Simulation summary

formula & system & functional & remark & initial-state Ga 1s binding energy relative to the average for gallium in the defect-free film [eV] & defect-induced initial-state shift in the Ga 1s binding energy of the same atom [eV] \\
\hline
melt-quenched amorphous InGaZnO$_{4}$ (quench rate 270 K/ps) & Ga atom (bonded to 5 O; 3.37 Å from the defect) at an O vacancy (charge 0; the missing O was bonded to 2 In and 1 Ga; nearest metals In at 1.7 Å, In at 2.1 Å, Ga at 2.4 Å, Ga at 3.1 Å and Ga at 3.4 Å) & r2SCAN meta-GGA & not checked against measurements; a learned potential made the glass; the structure isn't a minimum in HSE06; with the core hole its sign may differ & 0.10 & -0.02 \\